DFT results

crystal; symmetry; method; result
L21 Ru2MnSi; -; r2SCAN meta-GGA; "intraband plasma frequency 3.88 eV; rms band velocity at the Fermi level 3.86 ×10⁵ m/s; bulk resistivity × electron mean free path 13.4 ×10⁻¹⁶ Ω m²"
Ba3MnN3; P63/m; r2SCAN meta-GGA; "intraband plasma frequency 1.57 eV; rms band velocity at the Fermi level 2.60 ×10⁵ m/s; bulk resistivity × electron mean free path 52.2 ×10⁻¹⁶ Ω m²; ω_p,min 0.41 eV; highest plasma frequency ω_p in any direction 2.66 eV; resistivity–mean free path product along the best axis 18.4 ×10⁻¹⁶ Ω m²"
Y2Mn3Al; R-3m; r2SCAN meta-GGA; "intraband plasma frequency 1.82 eV; rms band velocity at the Fermi level 1.82 ×10⁵ m/s; bulk resistivity × electron mean free path 28.9 ×10⁻¹⁶ Ω m²; ω_p,min 1.52 eV; highest plasma frequency ω_p in any direction 2.30 eV; resistivity–mean free path product along the best axis 19.4 ×10⁻¹⁶ Ω m²"
YNi4B; P6/mmm; r2SCAN meta-GGA; "intraband plasma frequency 3.57 eV; rms band velocity at the Fermi level 4.05 ×10⁵ m/s; bulk resistivity × electron mean free path 16.4 ×10⁻¹⁶ Ω m²; ω_p,min 2.73 eV; highest plasma frequency ω_p in any direction 4.83 eV; resistivity–mean free path product along the best axis 9.38 ×10⁻¹⁶ Ω m²"